revPBE+D3(BJ) predicts that intermetallic CdZn5 (No. 187) has a density of states within about 0.4 eV of the Fermi level of 0.268 states/eV per atom. GGA-PBE predicts that a neutral zirconium vacancy defect (Vac_Zr) in HfZrCN (No. 160) (28 atoms per supercell) has a density of states within about 0.4 eV of the Fermi level of 0.163 states/eV per atom. GGA-PBEsol gives HfZrW2O8 (C222) a density of states within about 0.4 eV of the Fermi level of 0.430 states/eV per atom and an energy of mixing from HfWO4 and ZrWO4 in the I-4m2 structure of -4.235 meV/atom. PBEsol+D3 gives a neutral silicon vacancy defect (Vac_Si) (site 2 of 5) in Si5C3 (No. 6) (32 atoms per supercell) a density of states within about 0.4 eV of the Fermi level of 0.188 states/eV per atom. GGA-PBEsol predicts that a neutral aluminum vacancy defect (Vac_Al) (site 2 of 4) in aluminum hafnium zirconium carbide (Al4HfZrC5) (No. 160) (33 atoms per supercell) (remark: doubtful) has a density of states within about 0.4 eV of the Fermi level of 0.289 states/eV per atom. GGA-PBEsol predicts that strontium iridium oxide (Sr3Ir2O7) (No. 68) (remark: doubtful) has a density of states within about 0.4 eV of the Fermi level of 0.507 states/eV per atom. GGA-PBEsol predicts that a neutral H interstitial in Sn2Si4C5Ge (P3m1) (36-atom cell) has a density of states within about 0.4 eV of the Fermi level of 0.104 states/eV per atom. GGA-PBE predicts that a neutral molybdenum vacancy defect (Vac_Mo) (site 1 of 2) in molybdenum nitride (MoN) (No. 194) (32 atoms per supercell) has a density of states within about 0.4 eV of the Fermi level of 0.377 states/eV per atom. PBE+D3 predicts that neutral strontium on the zinc site (Sr_Zn) in strontium zinc antimonide (SrZn2Sb2) (No. 164) (30 atoms per supercell) has a density of states within about 0.4 eV of the Fermi level of 0.059 states/eV per atom. GGA-PBEsol gives Ta3Co3Ge2Si (No. 189) (remark: doubtful: the average over energy may be far from the value at the Fermi level itself, and can even change the other way) a density of states within about 0.4 eV of the Fermi level of 0.769 states/eV per atom. revTPSS predicts that Ni substituting for Ru in RuB2 (Pmmn) (1 in 8) has a density of states within about 0.4 eV of the Fermi level of 0.298 states/eV per atom. WC predicts that ordered Hf0.25Zr0.25Ti0.5Si (No. 2) has a density of states within about 0.4 eV of the Fermi level of 0.373 states/eV per atom. r2SCAN+SOC predicts that a zirconium-for-hafnium substitution (Zr_Hf) in C15 HfZn2 (sublattice concentration 1/8) has a density of states within about 0.4 eV of the Fermi level of 0.893 states/eV per atom. LAK predicts that an arsenic-for-silicon substitution (As_Si) (next to 6 Ni and 4 Si) in ordered NiGe0.25Si0.75 (No. 25) (8.33% As doping) has a density of states within about 0.4 eV of the Fermi level of 0.327 states/eV per atom. WC gives V substituting for Ti (site 1 of 2) in HfWTi2O8 (Pmm2) (1 in 4) a density of states within about 0.4 eV of the Fermi level of 0.413 states/eV per atom, a spin polarisation near the Fermi level of 18.10 %, a net spin moment of the cell of 1.952 μB and a largest spin moment on one atom of 1.478 μB. PBE+D3(BJ) predicts that a chlorine-for-sulfur substitution (Cl_S) (next to 3 Mo) in tantalum molybdenum sulfide (TaMoS4) (No. 187) (6.25% Cl doping) has a density of states within about 0.4 eV of the Fermi level of 0.436 states/eV per atom.